Calculated properties

DFT (r2SCAN) gives HfSi2GeSe8 (Cmm2) a calculated E_g of 0.00 eV.

r2SCAN+SOC predicts that Ga1 Hf2 Li1 (Fm-3m, cubic) (on the lattice of Hf2CuGa) has a calculated E_g of 0.00 eV.

hybrid DFT (HSE06) predicts that O12 Sc6 Te1 (R-3, rhombohedral) has a calculated E_g of 5.57 eV.

DD-RSH-CAM gives Ca1 Hf1 O7 Si2 (C2, monoclinic) a calculated E_g of 9.05 eV.

hybrid DFT (HSE06) gives Cu3TaS2Te2 (Cmm2) (+1.5% uniaxial strain along [010]) a calculated E_g of 1.92 eV.

DFT (LDA) gives Cu1 Hf1 Ti1 Zn1 (P4mm, tetragonal) a calculated E_g of 0.00 eV.

hybrid DFT (HSE06) gives Y2Zn2AsSbO2 (P4mm) a calculated E_g of 1.21 eV.

r2SCAN+rVV10 predicts that caesium hexafluoroosmate(V) (R-3m, rhombohedral) has a calculated E_g of 2.10 eV.

DFT (r2SCAN) gives Fe2 Ge1 La1 (R-3m, rhombohedral) a calculated E_g of 0.00 eV.

DFT-PBEsol gives La1 Mg2 Zn4 (I4/mmm, tetragonal) a calculated E_g of 0.00 eV.

PBEsol+SOC predicts that At1 Cl1 H8 N2 (F-43m, cubic) (at 6 GPa) has a calculated E_g of 3.64 eV.

hybrid DFT (HSE06) predicts that Nb1 V1 W1 (P4/nmm, tetragonal) has a calculated E_g of 0.00 eV.

HSEsol gives TiNbMoAl5 (P4/mmm) a calculated E_g of 0.00 eV.

DFT-PBEsol gives Zr2VN (Immm) a calculated E_g of 0.00 eV.

vdW-DF3-opt2 predicts that Ga1 Ni2 Ta2 (Cmmm, orthorhombic) has a calculated E_g of 0.00 eV.

DD-r2SCANH predicts that AuAlS2 (C2/c) (+0.75% biaxial strain in the (001) plane) has a calculated E_g of 1.82 eV.

r2SCAN+rVV10 gives Mn1 Ni2 Sc2 Sn1 (P-3m1, trigonal) a calculated E_g of 0.00 eV.

hybrid DFT (HSE06) predicts that Nb1 Ni2 Ti1 Zn2 (P-3m1, trigonal) (+2% uniaxial strain along [1-100]) has a calculated E_g of 0.00 eV.

r2SCAN+rVV10 predicts that As3 Mg2 Sb1 Sr4 (Cm, monoclinic) has a calculated E_g of 1.29 eV.

hybrid DFT (HSE06) gives rhombohedral BiAlO3 (+0.8% biaxial strain in the (11-20) plane) a calculated E_g of 4.16 eV.

TASK gives scheelite-type zirconium orthogermanate (+0.75% biaxial strain in the (001) plane) a calculated E_g of 5.28 eV.

B3LYP gives P4 Sr3 Zn2 (C2/m, monoclinic) (on the lattice of Ba3Zn2P4) a calculated E_g of 1.00 eV.

r2SCAN+SOC predicts that Al1 Mn1 Ni1 Ru1 (F-43m, cubic) has a calculated E_g of 0.00 eV.

GLLB-SC gives wurtzite magnesium selenide a calculated E_g of 5.00 eV. In the lab, MgSe (zinc blende, F-43m) shows a band gap of 4.05 eV (300 K).